DFT results

The reaction Ru(PhEt)(Et-chd·H)* + H2 → Ru(Et-chd·H)(H2)* + PhEt on amorphous SiO2 with 4.1 OH per nm², carrying the product of O-H* + Ru(PhEt)(Et-chd) → O-Ru(PhEt)(Et-chd·H)* (1.45 nm² cell) was studied in optB88-vdW//r2SCAN+rVV10 (remark: not checked against measurements; a lower path may exist; from a constrained structure, not a true saddle; one patch of a glass that a learned potential made; the precursor's own reaction is doubtful; the slab has a lower form), where its surface reaction barrier starting from the adsorbed state equals 1.99 eV and its ΔE‡ relative to the separated reactants equals 1.88 eV.